Computed values

V_O + N near the interface of a-La₂O₃ on a-HfO₂, in the amorphous HfO₂, 0.5 Å away from interface 1 by DFT-r2SCAN (remark: one site in one model; shallow levels aren't counted; includes a wider rearrangement of the stack; a more oxidized form may be more stable) -> stable charge state at the VBM of amorphous La₂O₃ 5 e, stable defect charge for the Fermi level at the bottom of the conduction band of amorphous La₂O₃ -1 e
V_O near the a-La₂O₃/a-SiO₂ interface, site in the amorphous SiO₂ film, 1.6 Å off interface 1, CN = 2 (Si) by DFT-HSE06 (remark: one site in one model; shallow levels aren't counted; the defect moves or rebonds away from this site) -> stable charge state at the VBM of amorphous La₂O₃ 2 e, stable defect charge for the Fermi level at the bottom of the conduction band of amorphous La₂O₃ 0.00 e